crystal & symmetry & method & result \\
\hline
RhPt$_{5}$ & No. 12 & SevenNet-0 (machine-learned potential) & VRH shear modulus G 51.87 GPa; isotropic Young's modulus in the Voigt–Reuss–Hill (VRH) scheme 145.5 GPa; ν$_{H}$ 0.402; longitudinal sound velocity v$_{l}$ (polycrystalline) 4.055 km/s; speed of sound (shear waves, polycrystal) 1.639 km/s; elastic-constant Debye temperature T$_{D}$ 221.8 K \\
rammelsbergite (nickel diarsenide) & - & PET-OMAD-S (machine-learned potential) & VRH shear modulus G 49.55 GPa; isotropic Young's modulus in the Voigt–Reuss–Hill (VRH) scheme 130.7 GPa; ν$_{H}$ 0.319; longitudinal sound velocity v$_{l}$ (polycrystalline) 5.094 km/s; speed of sound (shear waves, polycrystal) 2.626 km/s; elastic-constant Debye temperature T$_{D}$ 347.0 K \\
Ba$_{2}$Mg$_{3}$Si & No. 166 & SevenNet-0 (machine-learned potential) & VRH shear modulus G 12.87 GPa; isotropic Young's modulus in the Voigt–Reuss–Hill (VRH) scheme 33.85 GPa; elastic tensor component C$_{11}$ 49.83 GPa; elastic tensor component C$_{12}$ 24.18 GPa; elastic tensor component C$_{13}$ 21.39 GPa; elastic tensor component C$_{33}$ 41.86 GPa \\
Ba$_{3}$Lu$_{4}$O$_{9}$ & No. 148 & MACE-MPA-0 (machine-learned potential) & VRH shear modulus G 56.37 GPa; isotropic Young's modulus in the Voigt–Reuss–Hill (VRH) scheme 144.8 GPa; elastic tensor component C$_{11}$ 201.5 GPa; elastic tensor component C$_{12}$ 81.45 GPa; elastic tensor component C$_{13}$ 55.07 GPa; elastic tensor component C$_{33}$ 219.0 GPa \\
Sc$_{4}$Zn$_{3}$Al & No. 166 & PET-MAD-S 1.6 (machine-learned potential) & VRH shear modulus G 44.12 GPa; isotropic Young's modulus in the Voigt–Reuss–Hill (VRH) scheme 109.9 GPa; elastic tensor component C$_{11}$ 145.6 GPa; elastic tensor component C$_{12}$ 43.55 GPa; elastic tensor component C$_{13}$ 27.39 GPa; elastic tensor component C$_{33}$ 160.2 GPa \\
ScAlF6 & Fm-3m & GGA-PBEsol & VRH shear modulus G 55.05 GPa; isotropic Young's modulus in the Voigt–Reuss–Hill (VRH) scheme 141.6 GPa; elastic tensor component C$_{11}$ 277.8 GPa; elastic tensor component C$_{12}$ 26.75 GPa; elastic tensor component C$_{44}$ 29.33 GPa \\
LiAuP$_{2}$ & No. 8 & GGA-PBEsol & VRH shear modulus G 20.49 GPa; isotropic Young's modulus in the Voigt–Reuss–Hill (VRH) scheme 51.70 GPa; ν$_{H}$ 0.262; longitudinal sound velocity v$_{l}$ (polycrystalline) 3.226 km/s; speed of sound (shear waves, polycrystal) 1.833 km/s; elastic-constant Debye temperature T$_{D}$ 231.1 K \\
WTaTiC3 & P-6 & PET-OMat-S (machine-learned potential) & VRH shear modulus G 138.9 GPa; isotropic Young's modulus in the Voigt–Reuss–Hill (VRH) scheme 356.9 GPa; elastic tensor component C$_{11}$ 469.1 GPa; elastic tensor component C$_{12}$ 170.1 GPa; elastic tensor component C$_{13}$ 140.3 GPa; elastic tensor component C$_{33}$ 674.3 GPa \\